We ran PBEsol on TiHfZrNbO₈ (space group No. 47) and found that its largest spin moment on one atom is 0.247 μB.